DFT results

Crystal	Space group	Case	measured	Theory	Remark	Result
Sc-Ag-Sn compound ScAgSn	P-6m2, #187	(11-20) slab, t_film = 7.0 Å	-	PBEsol	-	surface energy 1.20 J/m²
barium indium vanadium fluoride (BaInVF6)	P3m1, #156	-	-	HLE17	-	highest spin moment of any atom 2.012 μB
SnZnSeTe	P63mc	sheet, 1 layer	-	HSE06	doubtful	EA 4.55 eV
SnZrGeSiO8	Pm, #6	-	-	r2SCAN	-	calculated energy gap 2.20 eV
Ba-Rh-Au compound Ba5RhAu2	Pbam, #55	-	-	HSE12	-	density of states within about 0.4 eV of the Fermi energy 0.537 states/eV per atom
magnesium niobium sulfide (MgNb2S4)	Pnnm, #58	(100) slab, t_film = 11.5 Å	-	HSE06	doubtful: the run may have ended in a false, metastable or unconverged electronic or spin state	EA 4.57 eV
Fe4Co	P-3m1	-	-	HSE06	-	density of states within about 0.4 eV of the Fermi energy 0.866 states/eV per atom
copper zinc aluminum telluride (Cu2ZnAlTe4)	I-42m, #121	Vac_{Al}⁰, 32-atom supercell, elemental reference states	-	r2SCAN	-	E_f 2.94 eV
Ba2Pt3AuGa4	P-4m2	Pd substituting for Pt (4-fold site), 1 in 12	-	N12	-	density of states within about 0.4 eV of the Fermi energy 0.549 states/eV per atom
anti-Ruddlesden–Popper Bi2Ca4O	-	Vac_{Ca}⁰ (14-fold site), 35-atom supercell, elemental reference states	-	rMS-RPBEl	doubtful: it includes the strain energy of another functional's geometry	E_f 3.01 eV
La-Pd-Ag-In compound LaPdAg2In4	R-3m, #166	(10-10) slab, t_film = 4.0 Å	-	HSE06	-	vacuum work function 3.84 eV
strontium oxide (SrO)	-	(10-11) thin film, ~15 Å thick	-	HSE06	-	EA 2.23 eV
PdGeS	Pca2_1, #29	Vac_{Ge}⁰, 24-atom supercell, elemental reference states	-	r²SCAN+SOC	doubtful: it includes the strain energy of another functional's geometry	E_f 3.06 eV
niobium sulfide (Nb3S4)	P6_3/m, #176	-	a = 9.583, c = 3.376 Å (hexagonal)	r2SCAN	-	a-axis lattice constant 9.629 Å; unit cell dimension c 3.396 Å
cadmium aluminum bismuth telluride (CdAlBiTe)	R3m, #160	Br_{Te}, 1 in every 7 substituted	-	PBEsol	-	calculated ε(lowest unoccupied) − ε(highest occupied) 0.000 eV
calcium copper rhodium oxide (Ca3CuRhO6)	C2/c, #15	Li_{i}⁰, periodic cell with 44 atoms	-	PBEsol	-	highest spin moment of any atom 0.450 μB